Simulation summary

crystal & space group & system & method & result \\
\hline
CuPt-ordered GaAs$_{0.5}$Sb$_{0.5}$ & - & (11$\bar{2}$0) slab, film thickness 6.4 Å & DFT (LDA) & ionization energy 4.9 eV \\
ordered Zr$_{0.5}$Ti$_{0.5}$N & R$\bar{3}$m & (10$\bar{1}$0) slab, film thickness 3.6 Å & DFT (LDA) & surface energy 3.1 J/m² \\
antimony trisulfide & R$\bar{3}$m & 2D sheet, 3 layers thick & rev-vdW-DF2 & cleavage energy 0.3 J/m² \\
Co2ZrSi2 & I4/mmm & (100) surface, 7.4 Å film & vdW-DF2 & calculated band gap 0.0 eV \\
NbCrN & P4/nmm & (100) surface, 7.6 Å film & PET-OMAD-S (machine-learned potential) & surface energy 3.1 J/m² \\
FeNi & R$\bar{3}$m & (11$\bar{2}$0) slab, film thickness 4.9 Å & PET-OMat-S (machine-learned potential) & surface energy 2.3 J/m² \\
Bi2SeS2 & Pm & sheet, 1 layer & PBE+D3(BJ) & electron effective mass 0.14 electron masses \\
CoNiPd$_2$ & Pmmm & - & PET-OMat-S (machine-learned potential) & formation energy 0.0 eV per atom \\